First-principles data

r²SCAN gives Ru interstitial in a-ZrSiO4 (charge +1, mean over cells' lowest sites) (remark: this method missed its lab check; a learned potential made the glass) a shortest interatomic distance from Ru of 2.04 Å.